[r²SCAN+rVV10] Ag₂AsSe₅ [P1]: C24 = 0.0 GPa, C25 = -1.4 GPa, C26 = 7.5 GPa, C34 = 6.8 GPa, C35 = 2.2 GPa, C36 = 2.3 GPa